Compound  Symmetry  Method  E_f [eV per atom]
orthorhombic Cr2Si  Fddd  revTPSS  -0.22